{"compound": "Ca2AsPS6", "space_group": "R3", "method": "SG4", "harmonic average of the effective mass of holes over crystal directions [mₑ]": 1.691}
{"compound": "LiBrF6", "space_group": "R-3m", "method": "DFT-PBEsol", "remark": "doubtful: two programs disagree under PBEsol", "harmonic average of the effective mass of holes over crystal directions [mₑ]": 1.656}
{"compound": "CsZnAs", "space_group": "P-6m2, #187", "method": "DFT-PBEsol", "harmonic average of the effective mass of holes over crystal directions [mₑ]": 0.153, "G_H [GPa]": 21.62, "Young's modulus (Voigt–Reuss–Hill average) [GPa]": 53.30, "elastic stiffness coefficient c11 [GPa]": 86.31, "elastic stiffness coefficient c12 [GPa]": 27.80}
{"compound": "In2GaAlSb4", "space_group": "Amm2, #38", "method": "TASK", "harmonic average of the effective mass of holes over crystal directions [mₑ]": 0.095}
{"compound": "RbLiCdTe2", "space_group": "I-4m2, #119", "method": "DFT-PBEsol", "harmonic average of the effective mass of holes over crystal directions [mₑ]": 0.372, "G_H [GPa]": 10.55, "Young's modulus (Voigt–Reuss–Hill average) [GPa]": 27.01, "elastic stiffness coefficient c11 [GPa]": 46.67, "elastic stiffness coefficient c12 [GPa]": 7.15}
{"compound": "LiAgO2", "space_group": "C2/c, #15", "method": "AM05", "harmonic average of the effective mass of holes over crystal directions [mₑ]": 1.968}
{"compound": "CsK2Cu3As2", "space_group": "R-3m", "method": "DFT (LDA)", "harmonic average of the effective mass of holes over crystal directions [mₑ]": 0.474}
{"compound": "Li2TlAsI6", "space_group": "R-3, #148", "method": "optB88-vdW", "harmonic average of the effective mass of holes over crystal directions [mₑ]": 0.435, "G_H [GPa]": 7.25, "Young's modulus (Voigt–Reuss–Hill average) [GPa]": 18.50, "elastic stiffness coefficient c11 [GPa]": 31.42, "elastic stiffness coefficient c12 [GPa]": 10.52}